| Crystal | System | Method | Remark | Shortest O-Sc distance (adsorbate O, surface Sc) [Å] | Shortest C-Sc distance (adsorbate C, surface Sc) [Å] | Maximum C–C bond distance in the adsorbate [Å] | Length of the C–O bond in the adsorbed state [Å] |
|---|---|---|---|---|---|---|---|
| acac adsorbed on Sc/Si-terminated ScSi(010) (axes c < a < b) | acac: acetylacetonate | rev-vdW-DF2 | the program warned about an electronic state | 2.03 | 2.67 | 1.52 | 1.32 |